Within PET-MAD-S 1.6 (machine-learned potential), a neutral Si-site vacancy (V_Si) (site 1 of 3) in ordered Si0.5Sn0.5 in Imm2, No. 44 (30-site supercell, μ_Si at the Si-rich limit) is found to have a defect formation energy of 2.11 eV.